{"compound": "Al3Pt2", "space_group": "P-3m1", "system": "freestanding [2-1-10]-oriented nanowire, 0.58 nm in diameter,, Al4Pt3 per period, 7 atoms in total", "method": "r2SCAN meta-GGA", "remark": "magnetic here, unlike the bulk, perhaps spuriously; functionals differ widely on its moments; another spin state competes", "N(E_F) [states/(eV atom)]": 0.493}
{"compound": "the second transition state in the aqueous oxidation of the Si-H bond of Si(SiH3)2(OH)-H (a cluster model of silicon) by H2O2 with HF", "system": "3 further explicit waters, etchant at 1 mol/L, its parts already together, multistep oxidation; at this point: H-O forms, Si-H breaks, O-O breaks and 3 H transfers", "method": "ωB97M-V/SMD//B3LYP-D4", "bond order (Wiberg) of the Si–H linkage to the departing fragment": 0.58, "net atomic charge of the silicon centre from intrinsic atomic orbitals [e]": 0.82, "charge of the departing H atom in the intrinsic atomic orbital basis [e]": -0.17}
{"compound": "AlN:Mg,Zr (8.33 and 8.33 cat%, respectively), layered hexagonal structure with the layers fixed flat", "system": "Al40Mg4Zr4N48 SQS supercell, one configuration, coherent with wurtzite (0001) at +1% biaxial strain", "method": "r2SCAN meta-GGA", "remark": "not checked against measurements", "energy relative to the wurtzite film [meV per formula unit]": 262.5}
{"compound": "reaction Ni(CH2CHCH2)2* → Ni(CH2CHCH2)* + CH2CHCH2* on Ni-terminated δ-Ni2Si(100) (axes b < a < c) precovered with 2.9 N(CH3)2 per nm²", "system": "surface cell area 1.05 nm²", "method": "rev-vdW-DF2", "remark": "the layer rearranges into a higher form than its reference, and a lower one may exist; DFT didn't follow the whole path", "r(Ni···C) of the scissile bond in the transition structure [Å]": 2.02, "absolute value of the transition-state imaginary frequency, frozen slab [1/cm]": 62, "Bader charge on the adsorbate in the transition state (net) [e]": -0.54, "ZPE difference between transition state and initial state [eV]": -0.01}
{"compound": "amorphous Ga-Zn oxide (Ga:Zn = 5:1)", "system": "O atom (bonded to 1 Ga and 2 Zn; 3.59 Å from the defect) at interstitial H (charge -1; as H on metal; nearest metals Ga at 1.5 Å, Zn at 2.2 Å, Ga at 2.7 Å, Ga at 3.0 Å and Ga at 3.3 Å)", "method": "HSE06 on r2SCAN geometries", "remark": "such values missed their lab check; a learned potential made the glass; usually not the lowest form at this charge; includes a lasting rearrangement of the glass", "C_Q (e²qQ/h) of ¹⁷O [MHz]": 5.44}
{"compound": "(100)-oriented Si0.5Ge0.5 with a bare surface (tilted dimers, p(2×2) superstructure)", "system": "surface Si atom (bonded to 2 Si and Ge, and to C of the adsorbate; 0.7 Å below the adsorbate-free surface's top heavy atom) beside reacted Mo(CO)6 (split into C5MoO5 (on Ge and Si) and CO (on Si)), adsorbed at an areal density of 0.82/nm²", "method": "r2SCAN ΔSCF on r2SCAN+rVV10 geometries", "remark": "its lab check passed, but had no case like this; one random arrangement of the alloy; other products may be lower", "E_B(Si 2p3/2) (adsorbate-free surface E_vac = 0, calibrated to one experimental line) [eV]": 104.88, "XPS chemical shift of Si 2p3/2 from the substrate component [eV]": 0.67, "initial-state contribution to the Si 2p3/2 core-level shift relative to the substrate peak [eV]": 0.39, "final-state term of ΔE_B(Si 2p3/2) relative to the substrate peak [eV]": 0.28}
{"compound": "hydroxylated m-HfO2(-111) with 2.3 terminal OH, 2.3 bridging OH and 2.3 H2O per nm²", "system": "Al atom (in C2H6Al; bonded to 2 C, and to 2 O of the surface) of the adsorbed product of the step O-H* + AlMe3 → O-AlMe2* + CH4, adsorbed at an areal density of 0.76/nm²", "method": "r2SCAN ΔSCF on r2SCAN+rVV10 geometries", "remark": "not checked against measurements; the product may have lower forms", "core-level shift (CLS) of Al 2p3/2 relative to aluminum coordinated to 3 C in the free AlMe3 molecule [eV]": -1.50, "initial state contribution to the Al 2p3/2 XPS shift relative to Al bonded to 3 C in trimethylaluminium vapour [eV]": -0.38, "screening contribution to the Al 2p3/2 binding-energy shift relative to gas-phase TMA (Al bonded to 3 C) [eV]": -1.12}
{"compound": "4H-CSi", "space_group": "P6_3mc", "system": "P–Cl complex (P_Si–Cl_C), 4H polytype, charge -1, spin 1/2, on the hexagonal site of C and the quasi-cubic site of Si, about C1 symmetry, nucleus: C with 4 Si at 1.84 to 1.89 Å, 1.84 Å from the atom with the most spin", "method": "r2SCAN on HSE06 geometries", "remark": "rough, as it's sensitive to the k-mesh; in a test radical the isotropic part was over 25% off the all-electron value", "isotropic ¹³C hyperfine coupling constant [MHz]": 26.2, "¹³C anisotropic hyperfine parameter b (A∥ = a + 2b) [MHz]": 2.94}
{"compound": "amorphous In-Ga-Zn oxide (In:Ga:Zn = 3:1:2)", "system": "O atom (bonded to 2 In and 1 Ga; 3.12 Å from the defect) at an O vacancy with one H 4.4 Å away (charge -1; as H on metal; the missing O was bonded to 3 In; the metals nearest to the vacant site are In at 1.5 Å, In at 2.2 Å, Ga at 2.5 Å, In at 2.7 Å and In at 3.5 Å)", "method": "HSE06 on r2SCAN geometries", "remark": "such values missed their lab check; a learned potential made the glass; it may ionize in a larger cell; metals trap two of the electrons, and in HSE06 such forms are almost never as stable as charge +1; includes a lasting rearrangement of the glass", "C_Q (e²qQ/h) of ¹⁷O [MHz]": 6.20}
{"compound": "the reaction SiH2(CH3)2* → SiH2CH3* + CH3* on W(110)", "method": "r2SCAN+rVV10//rev-vdW-DF2", "remark": "not checked against measurements", "reaction energy with each species adsorbed separately [eV]": -0.76}
{"compound": "aqueous oxidation of the Si-Ge bond of Si(OH)2-Ge on an edge of a ten-atom cage cut from silicon and capped with H, as on a (100) face, with Si elsewhere (a cluster model of SiGe) by peracetic acid", "system": "3 more waters included explicitly, 1 mol dm⁻³ etchant, oxidation proceeds stepwise", "method": "PBE0-D3(BJ)/SMD//B3LYP-D4", "remark": "this method missed its lab check; ωB97M-V's barriers for Ge and SiGe are far above those from measured etch rates", "ΔG‡ at 25 °C (maximum rise in G from the reactants or any prior minimum) [kJ mol⁻¹]": 64.9, "base-10 logarithm of the per-bond Eyring rate in s⁻¹ at 25 °C and an etchant concentration of 1 mol L⁻¹": 1.4}
{"compound": "amorphous InGaZn4O7 with an amorphous Al2O3 overlayer", "system": "In atom (bonded to 6 O at 2.13 to 2.31 Å; bonded to the added O; 0.7 Å into the amorphous InGaZn4O7 from the interface) at interstitial O (charge 0; 1.4 Å into the amorphous Al2O3 from the interface) in a stack", "method": "PBEsol ΔSCF on HSE06 geometries", "remark": "atoms' shifts narrowly missed their lab check; one small model of the interface; includes a wider rearrangement of the stack; atoms move off their sites", "In 3d core-level shift (CLS) referenced to the same atom in the defect-free cell [eV]": -0.03, "initial-state contribution to the In 3d core-level shift relative to the same atom without the defect [eV]": -0.02, "final-state (screening) contribution to the In 3d binding energy shift relative to the same atom in the defect-free structure [eV]": -0.01}
{"compound": "polar orthorhombic (Pca21) Hf0.75Zr0.25O2 with Gd on 12.5% of the cation sites and compensating vacancies on 3.12% of the O sites", "system": "stress-free, one quasi-random Hf21Zr7Gd4O62 cell, uniform polarization reversal through the tetragonal structure", "method": "DFT (PBEsol)", "remark": "the same calculation in r2SCAN+rVV10 missed its lab check; real films switch at far lower fields", "E_c,int from the path's maximum slope, forward direction [MV/cm]": 7.9, "intrinsic coercive field for backward switching, from the steepest slope of the energy path [MV/cm]": 2.5}
{"compound": "polar orthorhombic (Pca21) Hf0.5Zr0.5O2 with Ba on 3.12% of the cation sites and compensating vacancies on 1.56% of the O sites", "system": "ε = +2% (biaxial), (001) film, Zr16Hf15BaO63 SQS supercell, uniform P reversal, spacer and polar layers trading places", "method": "HSE06 on r2SCAN+rVV10 geometries", "calculated energy gap (at the transition state) [eV]": 5.20}
{"compound": "wurtzite AlN", "space_group": "P63mc", "system": "O on N's site next to Zn on Al's site, charge +1, spin 1/2, about Cs symmetry, nucleus: Al with 4 N at 1.87 to 1.91 Å, 1.91 Å from the atom with the most spin, mean of 2 alike", "method": "PBEsol on HSE06 geometries", "²⁷Al nuclear quadrupole coupling constant (NQCC) [MHz]": 3.73, "net spin within the atom's Voronoi cell [electrons]": 0.000}
{"compound": "Si-I", "system": "F–Se complex (F_i–Se_Si), charge 0, spin 1/2, about Cs symmetry, nucleus: F with 1 Si at 1.62 Å, part of the defect, 3.13 Å from the atom with the most spin", "method": "PBEsol on HSE06 geometries", "remark": "probably depends on the cell's size; sensitive to the k-mesh; in a test radical the isotropic part was over 25% off the all-electron value", "¹⁹F isotropic hfc constant [MHz]": 20.7, "anisotropic ¹⁹F hyperfine constant b (A∥ = a + 2b) [MHz]": 4.91}